Calculated properties

Compound	Case	Theory	Remark	Result
otherwise clean AlAs(110) surface	reaction H2(g) + Cl* → H* + HCl(g) (exchange with a surface group; the molecule's H atom bonds to the surface group's Cl atom, and the rest of the molecule stays on the surface) at a surface Al atom, a neighbouring As bears H, 1.36 nm² cell	r²SCAN+rVV10	the saddle covers only part of the step	H-Cl distance at the transition state (a bond that the reaction forms) 3.07 Å; H-H distance at the transition state (a bond that the reaction breaks) 0.75 Å; Al-Cl distance at the transition state (a bond that the reaction breaks) 2.64 Å; lower bound on the transition state's imaginary frequency 75 cm-1
otherwise H-covered diamond(111)	reaction H(g) + SiH2Cl* → SiH2* + HCl(g) (abstraction by a radical) at a surface C atom, a neighbouring C bears H, 0.88 nm² cell	r²SCAN+rVV10	-	H-Cl distance at the transition state (a bond that the reaction forms) 1.58 Å; Si-Cl distance at the transition state (a bond that the reaction breaks) 2.33 Å; lower bound on the transition state's imaginary frequency 462 cm-1